Compound; Symmetry; Case; Functional; Mean outward shift of the defect site's first shell of neighbours [Å]; Largest shift of a host atom [Å]
pyrochlore Cd₂Ta₂O₇; -; V_{O}× (4-fold site), 44-atom host supercell; DFT-PBE; -0.014; 0.021
Ti₂CuAl; Pmmm, no. 47; V_{Cu}×, 32-atom host supercell; DFT-PBEsol; 0.024; 0.121
TiTa₂NbC₄; R3m, no. 160; Nb_{Ta}× (site 2 of 2), 32-atom host supercell; DFT-PBE; 0.011; 0.011
ordered Bi₂Se₁.₅Te₁.₅; Cm, no. 8; V_{Te}× (site 1 of 3), 30-atom host supercell; r²SCAN+D3(BJ); -0.204; 0.310
ordered Ge₁.₅Si₁.₅N₄; R3, no. 146; Ge_{Si}×, 28-atom host supercell; DFT-PBEsol; 0.090; 0.097
ordered Sb₂Se₁.₅Te₁.₅; P1̄, no. 2; V_{Se}× (3-fold site), 30-atom host supercell; DFT-PBEsol; -0.145; 0.579
ordered W₀.₅Mo₀.₅Al₅; P312, no. 149; W_{Al}× (site 4 of 5), 36-atom host supercell; DFT-PBE; 0.004; 0.047
ordered Hf₀.₄Zr₀.₆N; C2/m, no. 12; V_{Hf}×, 30-atom host supercell; DFT-PBE; 0.102; 0.104
AuFeCr₂Te₆; R3, no. 146; V_{Cr}× (7-fold site), 30-atom host supercell; rVV10; -0.111; 1.132
Si4C3Ge; P-4m2; neutral Ge vacancy, 32-atom cell; DFT-PBEsol; -0.269; 0.345
Sb₂SeTe₂; R3m, no. 160; V_{Se}×, 35-atom host supercell; PBE+D3(BJ); -0.100; 0.105
ZnSiO₃; C2/m, no. 12; V_{Si}×, 30-atom host supercell; DFT-PBE; 0.185; 0.745
CdHg5Te6; P31m; neutral Cd-on-Te antisite (site 2 of 3), 36-atom cell; DFT-PBEsol; -0.005; 0.148
ordered GaP₀.₅As₀.₅; P3m1, no. 156; Ga_{P}×, 36-atom host supercell; DFT-PBEsol; 0.048; 0.069
IrRhAl₂; P4/mmm, no. 123; V_{Ir}×, 32-atom host supercell; DFT-r2SCAN; -0.121; 0.121
ScTaInC; P6₃mc, no. 186; V_{Sc}×, biaxial ε_∥ = +0.8% on (0001), 32 atoms/cell; DFT-PBEsol; 0.088; 0.091